Computed values

Calculations on Rh on the Al site in luzonite Ga₀.₇₅Al₀.₂₅As in P4̄3m, #215 (an ordered alloy) with DFT-HSE06 yield a distance between Rh and its nearest neighbor As in the -2 charge state of 2.39 Å and a Rh displacement from the ideal lattice site, charge state -2 of 0.21 Å.